Computed values

| Formula | Symmetry | Case | Functional | Aluminum-27 nuclear quadrupole coupling eQV_zz/h [MHz] | Integrated spin magnetization in the atom's Voronoi volume [electrons] |
|---|---|---|---|---|---|
| wurtzite AlN | P6_3mc, no. 186 | Cr substituting for Al, charge +1, spin 1, about C3v symmetry, nucleus: Al with 4 N at 1.88 to 1.93 Å, 3.13 Å from the atom with the most spin, mean of 6 alike | r²SCAN on HSE06 geometries | 3.95 | 0.006 |
| alpha-Al2O3 | R-3c | Ca on Al's site next to Ge on Al's site, charge +1, spin 1/2, about C1 symmetry, nucleus: Al with 6 O at 1.84 to 1.98 Å, 1.87 Å from the atom with the most spin | DD-PBE0 on HSE06 geometries | -1.22 | -0.005 |